Calculated properties

transition-state theory on optB88-vdW//r²SCAN+rVV10 gives the reaction [C6H12BO2]* + Hf(NMe2)4 → NMe2* + [C6H12BO2]Hf(NMe2)3* (Hf(NMe2)4 = tetrakis(dimethylamido)hafnium) at a full inhibitor layer of pinacolborane (bound by HBpin → BC6H12O2* + ½ H2; 2.7 per nm²) on clean (110) surface of tungsten (1.48 nm² cell, gas at 10 Pa) (remark: not checked against measurements; from a constrained structure, not a true saddle; the final products' energy is unknown; with estimated vibrations) a log10 of the site-normalised net rate (s⁻¹) at 150 °C, parallel reactions not considered of -53.8, a log10 of the site-normalised net rate (s⁻¹) at 250 °C, parallel reactions not considered of -44.8 and a log10 of the site-normalised net rate (s⁻¹) at 350 °C, parallel reactions not considered of -38.7. transition-state theory on HSE06-D3(BJ)//r²SCAN+rVV10 predicts that the reaction C3H7O* + H2O → iPrOH + OH* at a full inhibitor layer of isopropanol (bound by iPrOH + OH* → C3H7O* + H2O; 5.0 per nm²) on amorphous HfO2 with 6.7 OH per nm² (1.19 nm² cell, gas at 10 Pa) (remark: r2SCAN+rVV10 missed its lab check on layers' densities and losses; an unconfirmed saddle; one patch of a glass that a learned potential made; other bonds change too; the loss may only thin the layer; the product isn't quite the equation's; the top comes before the co-reactant splits; with estimated vibrations) has a log10 of the site-normalised net rate (s⁻¹) at 150 °C, parallel reactions not considered of 0.3, a log10 of the site-normalised net rate (s⁻¹) at 250 °C, parallel reactions not considered of 0.8, a log10 of the site-normalised net rate (s⁻¹) at 350 °C, parallel reactions not considered of 1.2 and a log10 of the site-normalised net rate (s⁻¹) at 450 °C, parallel reactions not considered of 1.6. transition-state theory on rev-vdW-DF2//r²SCAN+rVV10 predicts that the reaction C6H17N2Si* → CH2* + C5H15N2Si* at a full inhibitor layer of bis(dimethylamino)dimethylsilane (bound by SiMe2(NMe2)2 → SiC6H17N2* + ½ H2; 1.9 per nm²) on clean (0001) surface of ruthenium (1.57 nm² cell) (remark: r2SCAN+rVV10 missed its lab check on layers' densities and losses; faster ways of decomposing weren't searched; the product can fall back, so it assumes a further step that takes 1 s; the products may lie far above their lowest places; with estimated vibrations) has a log10 of the site-normalised net rate (s⁻¹) at 150 °C, parallel reactions not considered of 5.5, a log10 of the site-normalised net rate (s⁻¹) at 250 °C, parallel reactions not considered of 4.3, a log10 of the site-normalised net rate (s⁻¹) at 350 °C, parallel reactions not considered of 3.5 and a log10 of the site-normalised net rate (s⁻¹) at 450 °C, parallel reactions not considered of 2.9. transition-state theory on r²SCAN+rVV10 predicts that the reaction Ru(tmm)(CO)3 → Ru(CO)3* + tmm* (Ru(tmm)(CO)3 = tricarbonyl(trimethylenemethane)ruthenium) at a full inhibitor layer of p-toluidine (bound by toluidine → C7H8N* + ½ H2; 4.0 per nm²), less one molecule per cell, on clean (111) surface of copper (1.48 nm² cell, gas at 10 Pa) (remark: not checked against measurements; from a constrained structure, not a true saddle; the inhibitors move aside, over an unknown barrier; the product can fall back, so it assumes a further step that takes 1 s; the top may be a constrained point on the way into the layer; with estimated vibrations) has a log10 of the site-normalised net rate (s⁻¹) at 150 °C, parallel reactions not considered of -8.8, a log10 of the site-normalised net rate (s⁻¹) at 250 °C, parallel reactions not considered of -9.6 and a log10 of the site-normalised net rate (s⁻¹) at 350 °C, parallel reactions not considered of -10.2. transition-state theory on HSE06-D3(BJ)//r²SCAN+rVV10 gives the reaction O-H* + CCTBA → O-Co2(CO)6(C6H10·H)* (CCTBA = dicobalt hexacarbonyl tert-butylacetylene) at a full inhibitor layer of (dimethylamino)trimethylsilane (bound by SiMe3(NMe2) + H* → SiC3H9* + C2H7N; 2.8 per nm²), less one molecule per cell, on amorphous SiO₂ surface with an OH density of 4.1 nm⁻² (1.45 nm² cell, gas at 10 Pa) (remark: not checked against measurements; its electronic state is in doubt; no saddle was found; one patch of a glass that a learned potential made; the product can fall back, so it assumes a further step that takes 1 s; the products lie above the transition state; the slab has a lower form; with estimated vibrations) a log10 of the site-normalised net rate (s⁻¹) at 150 °C, parallel reactions not considered of -28.8, a log10 of the site-normalised net rate (s⁻¹) at 250 °C, parallel reactions not considered of -26.4 and a log10 of the site-normalised net rate (s⁻¹) at 350 °C, parallel reactions not considered of -24.8. transition-state theory on r²SCAN+rVV10 predicts that the reaction CCTBA → Co2(CO)5(C6H10)* + CO* (CCTBA = dicobalt hexacarbonyl tert-butylacetylene) at a full inhibitor layer of aniline (bound by aniline → C6H6N* + ½ H2; 4.5 per nm²), less one molecule per cell, on clean (100)-oriented TiN surface (1.78 nm² cell, gas at 10 Pa) (remark: not checked against measurements; the product can fall back, so it assumes a further step that takes 1 s; with estimated vibrations) has a log10 of the site-normalised net rate (s⁻¹) at 150 °C, parallel reactions not considered of -21.1, a log10 of the site-normalised net rate (s⁻¹) at 250 °C, parallel reactions not considered of -20.0 and a log10 of the site-normalised net rate (s⁻¹) at 350 °C, parallel reactions not considered of -19.2.